First-principles data

amorphous phase of In-Ga-Zn-O with 2:3:1 cation stoichiometry, H on metal at an O vacancy holding two H (charge +2) by LAK on r²SCAN geometries (remark: such values missed their lab check, which had only other elements; a learned potential made the glass; some sites include a lasting rearrangement of the glass) -> average absolute value of C_Q(²H) across 8 sites 0.077 MHz, smallest ²H NMR quadrupolar coupling magnitude C_Q in a set of 8 sites 0.064 MHz, ²H nuclear quadrupole coupling constant C_Q (absolute value, maximum over 8 sites) 0.106 MHz, site-to-site variation in the absolute ²H quadrupole coupling constant C_Q (1σ, 8 sites) 0.014 MHz
beta-gallium sesquioxide, vanadium substituting for gallium, lowest-energy configuration for each charge state by DFT-HSE06 (remark: not checked against measurements) -> (+1/0) charge transition level above the VBM 2.35 eV, pressure derivative of the (+1/0) level position above the valence-band maximum 16 meV/GPa, pressure coefficient of EC − ε(+1/0) 31 meV/GPa
transition state of the gas-phase addition MoO2(acac)2 + SiH2Cl2 → MoO(SiH2ClO)(acac)2Cl, singlet path; acac: acetylacetonate by ωB97X-D3(BJ) -> abs(ν_imag) 137 1/cm, Hirshfeld charge of the first reactant fragment 0.40 e
SiO2/4H-SiC stack with (0001) and (000-1) interfaces (model 3), C atom (bonded to 1 H at 1.10 Å and 3 Si at 1.92 to 1.97 Å; bonded to the added H; 3.8 Å into the 4H-SiC from the interface at the Si face (0001) of 4H-SiC) at interstitial H (charge +1; 4.5 Å into the 4H-SiC from the interface at the Si face (0001) of 4H-SiC) in a stack by PBEsol ΔSCF on HSE06 geometries (remark: atoms' shifts narrowly missed their lab check; one small model of the interface) -> ΔBE (C 1s, same atom, with defect minus without) 1.57 eV, ΔEB^initial(C 1s) vs. the same atom without the defect 1.59 eV, final-state relaxation contribution to the C 1s BE shift vs. the same atom with no defect -0.02 eV
MoI* → Mo* + I* step on Si-terminated Mo3Si(110) carrying a preadsorbed silicon density of 11.8 per nm², surface cell area 1.35 nm² by harmonic transition-state theory on rev-vdW-DF2 (remark: this method missed its lab check on clean surfaces' barriers; the surface itself rearranges; the barrier may be too high, as the path starts above the reactants' lowest state) -> log10 kf(200 °C) in s⁻¹ 5.5, log10 kf(300 °C) in s⁻¹ 6.7, log10 kf(400 °C) in s⁻¹ 7.5, log10 of the reverse rate constant in s⁻¹ at 300 °C, per site at unit coverages 9.6
OH-bearing a-Ta2O5 + 0.8 HCl(ads)/nm² in a rearranged geometry, removal of one surface atom as H2O(g), 1.27 nm² surface cell by rev-vdW-DF2//r²SCAN+rVV10 (remark: not checked against measurements; an upper bound; one patch of a glass that a learned potential made; the starting surface has a lower form) -> lowest removal energy found among the sites, with any ligands supplied by the surface 1.24 eV
ZnTe (space group F-43m), Sb on Zn's site, net spin 0 μB at charge +1 and 1 μB at charge 0 by DFT-HSE06 (remark: other motions may carry the capture; one vibration describes it poorly; such barriers missed their lab check, and real ones can be far lower) -> Marcus activation energy for hole capture by the defect in charge state 0 0.15 eV
the reactant complex of the gas-phase protolysis Ta(CH3)3Cl2 + HBr → Ta(CH3)2BrCl2 + CH4, singlet by ωB97M-V//ωB97X-D3(BJ) (remark: not checked against measurements) -> relative enthalpy at 298 K (vs. separated reactants) -10.8 kJ mol⁻¹
theta-aluminum(III) oxide, hafnium–fluorine complex (Hf_Al–F_O), charge -1, spin 1/2, on the O site with 3 Al at a mean 1.83 Å and the Al site with 6 O at a mean 1.93 Å, about C1 symmetry, nucleus: F with 2 Al at 1.88 to 1.93 Å and 1 Hf at 2.20 Å, part of the defect, 2.2 Å from the atom with the most spin by DFT-HSE06 -> Voronoi spin population of the atom 0.053 electrons, p-orbital spin population in the atom's PAW sphere 0.013 electrons
beta-Si3N4 (space group P63/m), Mg on Si's site next to interstitial H, net spin 1 μB at charge 0 and 0 μB at charge -1, in a metastable form at charge -1 by DD-r²SCAN (remark: such values missed their lab check) -> FWHM at 0 K of the luminescence from electron capture by a centre of charge 0 0.70 eV
substitutional Sn on the Si site near the Si(001) surface covered with Si4O5N2, 1.2 Å from interface 2 in a-Si4O5N2, coordinated by 1 N and 3 O by DFT-HSE06 (remark: one site in one model) -> net magnetic moment (spin only) in charge state 0 0.00 μ_B, minimum bond length at the Sn atom (Sn–O bond), charge state 0 1.950 Å, IAO charge of the Sn atom, charge state 0 1.34 e
bare Pt(111) surface, C atom (in C6H18N3Ti; bonded to 3 H and N; one of 6 alike) of the adsorbed product of the step Ti(NMe2)4 → Ti(NMe2)3* + NMe2*, at a coverage of 0.94/nm² by r²SCAN ΔSCF on r²SCAN+rVV10 geometries (remark: its lab check passed, but had no case like this; the program warned about the relaxation's electronic state; the product may have lower forms) -> C 1s binding energy (referenced to the Fermi level, calibrated to one measured line) 285.24 eV
indium zinc oxide (amorphous, 2 In per 1 Zn), O vacancy holding one H (charge 0; as H on metal; the missing O was bonded to 3 In; nearest metals In at 1.8 Å, In at 2.3 Å, In at 2.3 Å, Zn at 3.1 Å and In at 3.5 Å) by DFT-r2SCAN (remark: not checked against measurements; a learned potential made the glass; it may ionize in a larger cell; this form is never the stable one in HSE06) -> rms width of the whole ESR spectrum from In, Ga and H hyperfine coupling 253.4 mT, second-moment width √M2 of the full In, Ga and H ESR hyperfine envelope omitting the nucleus with the largest share of M2 87.9 mT, participation ratio (PR) of the spin density as a fraction of a roughly 170-atom cell 0.066
(0001)-oriented wurtzite-type Zn0.67Mg0.33O between Ti(0001) electrodes at zero bias, 8-cation-layer film, minority cations ordered in zigzag chains, hcp-Ti electrodes strained to the film lattice, monodomain by PBEsol on r²SCAN+rVV10 geometries (remark: the same calculation in r2SCAN+rVV10 missed its lab check; an electrode reconstructed; an interface reacted; a band edge is near the Fermi level in r2SCAN+rVV10, so carriers may spill into the film; includes any change in the interface's bonding) -> electron barrier with polarization pointing away from the electrode minus that with it pointing toward the electrode -0.20 eV
interfacial N-vacancy–F complex in the coherently strained Al0.25Ga0.75N/GaN(0001) heterostructure, 1.6 Å into the Al0.25Ga0.75N from interface 2, the N face, (000-1), of GaN against Al0.25Ga0.75N by DFT-HSE06 (remark: one site in one model) -> net magnetic moment (spin only) in charge state 0 0.00 μ_B, minimum bond length at the F atom (F–Al bond), charge state 0 1.742 Å, IAO charge of the F atom, charge state 0 -0.48 e
tetragonal rutile tin(IV) oxide, scandium substituting for tin, charge 0, spin 1/2, about Cs symmetry, nucleus: Sn with 6 O at 2.00 to 2.16 Å, 2.16 Å from the atom with the most spin by r²SCAN on HSE06 geometries -> Voronoi spin population of the atom -0.007 electrons